DFT results

Compound  Case  Method  Remark  Result
adsorbate-free Ru(0001)  C atom (in C6H13S; bonded to 3 H and C) of reacted HexSH (split into C6H13S (on Ru) and H (on Ru)), adsorbed at a surface density of 0.99 × 10¹⁴ per cm²  PBEsol ΔSCF on r2SCAN+rVV10 geometries  its lab check passed, but had no case like this; other products may be lower  C 1s core-electron binding energy (CEBE) from E_F on a scale anchored to one measured line 284.33 eV
monoclinic hafnium dioxide  O self-interstitial (O_i), charge +1, spin 1/2, about C1 symmetry, nucleus: Hf with 8 O at 2.08 to 2.28 Å, 2.17 Å from the atom with the most spin  PBEsol on HSE06 geometries  the isotropic part lacks core polarization  Hf-177 isotropic HFCC -12.6 MHz; axial hyperfine constant b of hafnium-177 with A∥ = a + 2b -0.29 MHz
amorphous In-Ga-Zn oxide (In:Ga:Zn = 2:1:1)  O atom (bonded to 3 In and 1 Ga; 2.90 Å from the defect) at an O vacancy holding one H (charge +1; as H on metal; the missing O was bonded to 4 In; nearest metals In at 2.0 Å, In at 2.3 Å, In at 2.5 Å, In at 2.7 Å and In at 3.6 Å)  LAK on r2SCAN geometries  such values missed their lab check; a learned potential made the glass  ¹⁷O NMR quadrupolar coupling parameter C_Q 2.43 MHz
the reaction Ta(CH3)2(NH3)Cl2* → Ta(CH3)2Cl2* + NH3* on N-terminated ε-TaN(10-11)  -  RPBE//rev-vdW-DF2  this method puts whole depositions too far uphill  energy of reaction with all species adsorbed separately -0.60 eV
interstitial hydrogen in amorphous indium gallium oxide (In:Ga = 1:5)  -  HISS  a learned potential made the glass; not checked against measurements; some of its traps are shallow in r2SCAN, and may ionise in a larger cell  standard deviation of the (+1/-1) charge transition level over sites 0.23 eV; transition energy E(+1/-1), standard deviation over sites, after any downhill jump in each charge state 0.26 eV
gaseous ZnEt2(thf)⁺  doublet, cation of: diethyl(tetrahydrofuran)zinc  ωB97X-D3(BJ)  -  energy of zero-point vibrations 6.743 eV
Sc-doped Σ3 (111)[1-10] symmetric tilt grain boundary of fcc Cu  Cu substitutional site, 2.1 Å off the boundary plane, 1 solute/0.66 nm²  DFT-r2SCAN  this method missed its lab check  solute segregation energy, referenced to a substitutional site in bulk Cu (negative values favour segregation) 0.05 eV
unsupported (10-10) nanosheet of 6 cation layers taken from the wurtzite polymorph of ZnO (P6_3mc)  2×1 in-plane cell, uptake of 5 H2O per face per 34 Å²  one-shot HSE06 on r2SCAN+rVV10 orbitals and geometries  not checked against measurements  formation energy from bulk wurtzite (P63mc) and free H2O molecules at 0 K -160.7 meV per cation
bixbyite yttrium(III) oxide  O vacancy (VO), charge +1, spin 1/2, about C1 symmetry, nucleus: O with 4 Y at 2.24 to 2.34 Å, 4.54 Å from the atom with the most spin  DFT-HSE06  -  ¹⁷O A-tensor eigenvalue of smallest magnitude -5.80 MHz; oxygen-17 hyperfine interaction tensor eigenvalue with the middle absolute value -5.94 MHz; oxygen-17 hyperfine interaction tensor eigenvalue farthest from zero -12.5 MHz; core-polarization contribution to the ¹⁷O isotropic hyperfine coupling constant 1.45 MHz
gas-phase reaction WOI2 → WOI + I  -  a collision-limit estimate on ωB97M(2)//PBE0-D3(BJ) with Lindemann falloff  not checked against measurements  common logarithm of an upper bound to k in s⁻¹ at 300 °C, N2 bath gas at 100 Pa -16.5
(Ca, Zr)-codoped w-AlN with Ca on 12.5% and Zr on 12.5% of cation sites  zero external stress, random alloy modelled by one Al36Ca6Zr6N48 SQS  r2SCAN+rVV10  this method missed its lab check  squared thickness-mode coupling factor k_t² 13.3 %
Cu2O(100) with 5.6 bridging OH per nm² (a model of copper's native oxide)  reaction Ru(tmm)(CO)3 → Ru(tmm)(CO)2* + CO (Ru(tmm)(CO)3 = tricarbonyl(trimethylenemethane)ruthenium), 1.43 nm² cell  HSE06-D3(BJ)//r2SCAN+rVV10  r2SCAN+rVV10 missed its lab check on barriers; the saddle may be that of another motion  transition-state energy relative to the adsorbed state 1.83 eV; saddle-point energy relative to the isolated reactants 1.02 eV